monoclinic Y₂VO₅ [C2/c], Sb_V defect, 1 out of 4; PBEsol+U; net spin magnetisation per cell: 2.001 μB; largest atomic spin magnetic moment: 0.965 μB
monoclinic Cs₂CdI₄ [P2₁/m], neutral V_I defect (3-fold site), 28-site supercell; r2SCAN; net spin magnetisation per cell: 1 μB; largest atomic spin magnetic moment: 0.307 μB
monoclinic ordered K₀.₄Li₀.₆Br [C2/m], neutral V_Br defect (site 3 of 3), 30-site supercell; TASK (remark: doubtful: the cell's symmetry or starting geometry may have kept it from a lower structure); net spin magnetisation per cell: 1 μB; largest atomic spin magnetic moment: 0.007 μB
rhombohedral Fe₃PtNi₄ [R3̄m], neutral Pt_Fe defect, 32-site supercell; HSE06 (remark: doubtful); net spin magnetisation per cell: 50.29 μB
La3SbO7 [Cmcm], neutral La vacancy (7-fold site), 44-atom cell; PBEsol; net spin magnetisation per cell: 2.967 μB; largest atomic spin magnetic moment: 0.427 μB
monoclinic SO₃ [P2₁/c], P_O defect (site 2 of 3), 1 out of 24; LDA; net spin magnetisation per cell: 1 μB; largest atomic spin magnetic moment: 0.377 μB
monoclinic InAl₃P₃As [Cm], neutral V_As defect, 48-site supercell; PBEsol; net spin magnetisation per cell: 1 μB; largest atomic spin magnetic moment: 0.075 μB
rock-salt CaO [Fm-3m], Pd substituting for Ca, 1 in 16; rev-vdW-DF2; net spin magnetisation per cell: 1.999 μB; largest atomic spin magnetic moment: 1.164 μB
tetragonal ordered Ga₀.₂₅Al₀.₇₅N [I4̄2m], C_N defect, 1 out of 20; MGGAC; net spin magnetisation per cell: 0.996 μB; largest atomic spin magnetic moment: 0.330 μB
monoclinic HfSnS₂Se₂ [C2/m], P_S defect (next to 3 Sn), 1 out of 8; PBEsol+SOC (remark: doubtful: the moment doesn't fit the electron count, so bands are partly filled on this k-mesh); net spin magnetisation per cell: 0.785 μB; largest atomic spin magnetic moment: 0.136 μB; maximum absolute local orbital moment: 0.007 μB
orthorhombic Cd₅Hg₃Se₂Te₆ [Pmm2], Sb_Te defect (site 2 of 4), 1 out of 12; PBEsol (remark: doubtful); net spin magnetisation per cell: 0.323 μB; largest atomic spin magnetic moment: 0.050 μB
orthorhombic MgCu₂O₃ [Pmmn], Fe_Mg defect, 1 out of 8; HSE06; net spin magnetisation per cell: 2 μB; largest atomic spin magnetic moment: 4.143 μB